amorphous SiO₂ with 4.1 OH/nm², band of the Si-O stretch of OH bonded to Hf and Si (one mode per cell) at the reacting site after the step O-H* + O-Hf(OH)3* → (O)2Hf(OH)2* + H2O (earlier: HfCl4 binds at O-H and loses Cl as HCl, then H2O replaces the grafted group's Cl with OH, releasing HCl (three times)), A_cell = 1.5 nm² by r²SCAN+rVV10 (remark: such values missed their lab check in r2SCAN+rVV10; one small patch, and a learned potential made the glass; the product may have lower forms) -> harmonic frequency ω 868 cm^-1, harmonic frequency with H replaced by D 883 cm^-1
diamond cubic Si (Fd-3m), S on Si's site next to interstitial F, charge 0, C1 but nearly Cs symmetry, local vibrational mode: the only one, mainly a stretch of Si-F by HSE06 at r²SCAN's lattice -> harmonic wavenumber for a supercell of 64 lattice sites with single-k-point sampling 810 cm^-1